First-principles data

According to LAK, an O vacancy in a stack of monoclinic ZrO2(010) between TiN(001) electrodes with 5.5 more O per nm² (9.7 Å from the electrode's outer plane at interface 2, in the monoclinic ZrO2, at a site bonded to 4 Zr, 9.2×10¹³ per cm²) (remark: one site in one model) has a q at EF of the electrode of 1 e and a Bader charge transfer from defect to electrode, in electrons gained by the electrode of 0.37.
According to DFT-r2SCAN, La on Hf's site in a stack of monoclinic HfO₂(010) between TiN(001) electrodes with 3.7 more O per nm² (7-fold O-coordinated site in m-HfO₂, 10.8 Å from the electrode's outermost plane at interface 2, 9.4×10¹³ cm⁻²) (remark: one site in one model) has a q at EF of the electrode of -1 e, a Bader charge transfer from defect to electrode, in electrons gained by the electrode of -0.41, a net atomic charge of La from Bader analysis of 2.14 e and a nearest-neighbour distance of the La atom (La–O) of 2.24 Å.
According to DFT-r2SCAN, Al_Hf in an MIM capacitor (monoclinic HfO₂(010) dielectric, Mo(110) electrodes, 5.6 extra O/nm²) (7-fold O-coordinated site in m-HfO₂, 8.0 Å from the electrode's outermost plane at interface 1, 9.4×10¹³ cm⁻²) (remark: one site in one model) has a q at EF of the electrode of -1 e, a Bader charge transfer from defect to electrode, in electrons gained by the electrode of -0.36, a net atomic charge of Al from Bader analysis of 2.60 e and a nearest-neighbour distance of the Al atom (Al–O) of 1.85 Å.
At the LAK level, an O vacancy in an orthorhombic-phase Hf₀.₅Zr₀.₅O₂ stack with TiN(111) top and bottom electrodes and an additional 5.6 O atoms/nm² ((2 Hf, 1 Zr)-coordinated site in the orthorhombic Hf₀.₅Zr₀.₅O₂ film, 7.1 Å off the outer plane of electrode atoms at interface no. 1, 6.3×10¹³ defects per cm²) (remark: one site in one model; the oxide holds a little charge at the Fermi level) shows a q at EF of the electrode of -1 e.
According to DFT-r2SCAN, Cl replacing O in the Mo(110) / a-Al₂O₃ / Mo(110) stack with 6.2 O atoms per nm² in excess (site in the amorphous Al₂O₃ film with 3 Al bonds, 8.7 Å from the electrode's outermost plane at interface 1, 8.9×10¹³ cm⁻²) (remark: one site in one model) has a q at EF of the electrode of 1 e, a Bader charge transfer from defect to electrode, in electrons gained by the electrode of 0.45, a net atomic charge of Cl from Bader analysis of -0.88 e and a nearest-neighbour distance of the Cl atom (Cl–Al) of 2.17 Å.
At the DFT-HSE06 level, interstitial O in a stack of monoclinic HfO2(010) between W(110) electrodes with 5.6 more O per nm² (9.7 Å from the electrode's outer plane at interface 1, in the monoclinic HfO2, 9.4×10¹³ per cm²) (remark: one site in one model) shows a q at EF of the electrode of -2 e, a Bader charge transfer from defect to electrode, in electrons gained by the electrode of -0.83, a nearest-neighbour distance of the O atom (O–Hf) of 2.07 Å and a net atomic charge of O from Bader analysis of -1.34 e.
According to DFT-HSE06, an O vacancy in a sandwich of amorphous HfO₂ between Ti₃AlC(001) electrodes (site in the amorphous HfO₂ film with 3 Hf bonds, 6.1 Å from the electrode's outermost plane at interface 1, 7.2×10¹³ cm⁻²) (remark: one site in one model; includes a false magnetism of the electrode) has a q at EF of the electrode of 0.00 e, a Bader charge transfer from defect to electrode, in electrons gained by the electrode of 0.09 and a nearest Hf-Hf distance spanning the vacancy of 3.18 Å.
At the LAK level, an O vacancy in a sandwich of amorphous HfO₂ between TaN(001) electrodes (site in the amorphous HfO₂ film with 4 Hf bonds, 7.7 Å from the electrode's outermost plane at interface 1, 8.0×10¹³ cm⁻²) (remark: one site in one model; only metastable here) shows a q at EF of the electrode of 0.00 e and a Bader charge transfer from defect to electrode, in electrons gained by the electrode of 0.00.
At the DFT-HSE06 level, an O vacancy in a stack of orthorhombic Hf0.5Zr0.5O2 between W(001) electrodes with 6.0 more O per nm² ((1 Hf, 2 Zr)-coordinated site in the orthorhombic Hf₀.₅Zr₀.₅O₂ film, 7.1 Å off the outer plane of electrode atoms at interface no. 1, 7.5×10¹³ defects per cm²) (remark: one site in one model; only metastable here; another charge is nearly as low) shows a q at EF of the electrode of 1 e, a Bader charge transfer from defect to electrode, in electrons gained by the electrode of 0.40 and a shortest Hf-Zr distance across the vacancy of 3.61 Å.
According to DFT-HSE06, an O vacancy in a sandwich of amorphous Ta₂O₅ between TiN(001) electrodes (site in the amorphous Ta₂O₅ film with 3 Ta bonds, 9.0 Å from the electrode's outermost plane at interface 1, 8.6×10¹³ cm⁻²) (remark: one site in one model; only metastable here) has a q at EF of the electrode of 0.00 e, a Bader charge transfer from defect to electrode, in electrons gained by the electrode of -0.02 and a nearest Ta-Ta distance spanning the vacancy of 3.54 Å.
According to LAK, F on O's site in a stack of amorphous HfO2 and amorphous SiO2 between TiN(001) electrodes with 1.7 more O per nm² (11.0 Å from the electrode's outer plane at interface 1 (with the amorphous HfO2) and 1.2 Å from the boundary between the oxides, in the amorphous HfO2, at a site bonded to 3 Hf, 8.6×10¹³ per cm²) (remark: one site in one model) has a q at EF of the electrode of 1 e, a Bader charge transfer from defect to electrode, in electrons gained by the electrode of 0.43 and a net atomic charge of F from Bader analysis of -0.81 e.
According to DFT-HSE06, substitutional La at the Si site in an amorphous SiO₂ stack between Ru(0001) electrodes with 1.1 extra O/nm² (site in the amorphous SiO₂ film with 4 O bonds, 4.5 Å from the electrode's outermost plane at interface 1, 10.5×10¹³ cm⁻²) (remark: one site in one model; the defect moves or rebonds away from this site; includes another atom's leaving its site; run without spin) has a q at EF of the electrode of -1 e, a Bader charge transfer from defect to electrode, in electrons gained by the electrode of -0.61, a nearest-neighbour distance of the La atom (La–O) of 2.16 Å and a net atomic charge of La from Bader analysis of 2.24 e.
According to DFT-HSE06, oxygen vacancy defect in an amorphous SiO₂ capacitor with top and bottom TaN(001) electrodes and 4.0 more oxygen atoms per nm² (site in the amorphous SiO₂ film with 2 Si bonds, 7.6 Å from the electrode's outermost plane at interface 1, 8.0×10¹³ cm⁻²) (remark: one site in one model) has a q at EF of the electrode of 0.00 e, a Bader charge transfer from defect to electrode, in electrons gained by the electrode of 0.01 and a nearest Si-Si distance spanning the vacancy of 2.56 Å.
At the DFT-HSE06 level, oxygen vacancy in Ru(0001)/amorphous Al₂O₃/Ru(0001) capacitor stack (site in the amorphous Al₂O₃ film with 3 Al bonds, 7.5 Å from the electrode's outermost plane at interface 2, 10.5×10¹³ cm⁻²) (remark: one site in one model; the charge is unsure; run without spin) shows a q at EF of the electrode of 2 e.
According to LAK, oxygen interstitial in an platinum(111)/amorphous HfO₂/platinum(111) stack (interface 2, 9.3 Å from the electrode's outermost plane, within the amorphous HfO₂, 9.9×10¹³ per cm²) (remark: one site in one model; the defect moves or rebonds away from this site; includes another atom's leaving its site; the charge is unsure; run without spin) has a q at EF of the electrode of -2 e.
At the LAK level, an interstitial H atom in a stack of amorphous SiO₂ between two Mo(110) electrodes, with 1.8 excess O atoms per nm² (interface 1, 7.1 Å from the electrode's outermost plane, within the amorphous SiO₂, 8.9×10¹³ per cm²) (remark: one site in one model) shows a q at EF of the electrode of 0.00 e, a Bader charge transfer from defect to electrode, in electrons gained by the electrode of -0.03 and a net atomic charge of H from Bader analysis of 0.64 e.
At the DFT-HSE06 level, oxygen vacancy in Pt(111)/amorphous SiO₂/Pt(111) capacitor stack (site in the amorphous SiO₂ film with 2 Si bonds, 8.5 Å from the electrode's outermost plane at interface 1, 9.9×10¹³ cm⁻²) (remark: one site in one model; run without spin) shows a q at EF of the electrode of 0.00 e, a Bader charge transfer from defect to electrode, in electrons gained by the electrode of -0.01 and a nearest Si-Si distance spanning the vacancy of 2.40 Å.